Calculated properties

r2SCAN+rVV10 gives the reaction Al(iBu)3 → C12H26Al* + H* (by C-H scission; Al(iBu)3 = triisobutylaluminium) on clean (0001) surface of ruthenium (1.57 nm² cell) a partial charge of the reacting Ru atom at the transition state from Bader analysis of 0.07 e, a partial charge of the reacting C atom at the transition state from Bader analysis of -0.08 e and a partial charge of the reacting H atom at the transition state from Bader analysis of -0.05 e.